Computed values

* ScPd2In4 (space group P4/mmm, #123): r2SCAN states at the Fermi level 0.37 per eV per atom
* BaMg2N2 (space group I4/mmm, #139): r2SCAN mean Bader charge (Ba) 1.37 e, mean Bader charge (Mg) 1.64 e, mean Bader charge (N) -2.33 e
* PuIr6Si4 (space group P-6m2, #187): r2SCAN states at Fermi level with spin-orbit coupling 0.47 per eV per atom
* SrAu2Zn4 (space group P42/mnm, #136): r2SCAN plasma frequency 5.39 eV, rms Fermi velocity 8.22 ×10⁵ m/s, resistivity times mean free path 14.8 ×10⁻¹⁶ Ω m², lowest plasma frequency 5.22 eV, highest plasma frequency 5.73 eV, resistivity times mean free path along best axis 14.1 ×10⁻¹⁶ Ω m²
* Cs2NaNdF6 (space group Fm-3m, #225): r²SCAN shifted to the HSE06 gap onset of direct absorption at 10 per μm 9.66 eV, direct absorption at 589 nm 0.00 per μm, efficiency of an ideal solar cell 0.5 μm thick by direct absorption 0.0 %
* SnSbO2Br (space group Cmcm, #63): r2SCAN electrons per atom (filled shells, Sn 5s) 1.8, band centre from the valence band top (filled shells, Sn 5s) -4.44 eV, electrons per atom (filled shells, Sn 5p) 1.1, band centre from the valence band top (filled shells, Sn 5p) -3.88 eV, electrons per atom (filled shells, Sb 5s) 1.6, band centre from the valence band top (filled shells, Sb 5s) -7.17 eV
* LiSrAlF6 (space group P-31c, #163): r²SCAN shifted to the HSE06 gap refractive index at long wavelengths 1.39, electronic permittivity 1.93, refractive index at 589 nm 1.39, birefringence at long wavelengths 0.006, birefringence at 589 nm 0.006, Abbe number 130 [expt.: LiSrAlF6 (colquiriite, P-31c): refractive index = 1.4 (single crystal, Cr-doped laser crystal)]
* Ba2Ti13O22 (space group P21, #4): r²SCAN+U bulk modulus 155 GPa
* CuNiPtS4 (space group Imma, #74): r2SCAN volume 17 Å³/atom
* NiAl2O4 (space group Cm, #8): r²SCAN+U mean Bader charge (Ni) 1.31 e, mean Bader charge (Al) 2.58 e, mean Bader charge (O) -1.62 e
* ScVIr2Sb2 (space group Pmn21, #31): r2SCAN formation energy -0.8 eV/atom
* Ti4Zn2CN (space group P-3m1, #164): r2SCAN states at the Fermi level 0.51 per eV per atom